First-principles data

compound & symmetry & case & method & magnetic moment per atom [μ_B/atom] \\
\hline
TiVO$_{4}$ & Pmn2$_{1}$ & (001) biaxial strain, ε = +0.5% & PBE+U & 0.17 \\